Compound & Space group & System & Method & Calculated band gap [eV] \\
\hline
SrSnS2 (010) & P2_1/m & 4.1 Å film & HSE & 2.6 \\
FrYO2 & P63/mmc & (11-20) surface, 3.5 Å film & HISS & 4.2 \\
Sn2CdSeTe2 & C2 & - & r²SCAN & 0.0 \\
TaMoSi (10-10) & P-62m & 17.9 Å film & r2SCAN+SOC & 0.0 \\
ZrRuFeSn (110) & F-43m & 4.4 Å film & HSE & 0.0 \\
Y3C & - & (11-20)-cut slab, about 7 Å thick, with Lu for the outermost Y & r²SCAN & 0.0 \\
Si2SO3 & C2 & - & DD-RSH-CAM & 8.0 \\
ordered Zr2Se0.5S0.5 & C2/m & - & HISS & 0.0 \\
ordered ZnZr0.5Ti1.5O5 & Cm & - & BLYP & 2.7 \\
NbCoSi & P4/nmm & (001) surface, 6.2 Å film & vdW-DF-cx & 0.0 \\
Sr3Au2Sn2 (001) & C2/m & 15.1 Å film & r²SCAN & 0.0 \\
epsilon1-Cu3Ge & - & - & GGA-PBEsol & 0.0 \\
ordered Na0.8Li0.2I (001) & Immm & 11.2 Å film & r²SCAN & 3.9 \\
HfZr2MoC4 (11-20) & R3m & 6.5 Å film & r2SCAN+SOC & 0.0 \\
YRh2GaSi (100) & P4/nmm & 8.1 Å film & AM05 & 0.0 \\
AgBiF4 (101) & P4/mmm & 13.0 Å film & HSE & 4.1 \\